Crystal & Functional & Shortest distance across [Å] & Interface dipole [eV] \\
\hline
Pm-3m PrB6(111) on R-3m Ba3P2O8(0001) & r²SCAN+rVV10 & 2.64 & 2.55 \\
cubic Ca(100) on a hexagonal BaAgP(10-10) substrate & r²SCAN+rVV10 & 2.75 & -0.678 \\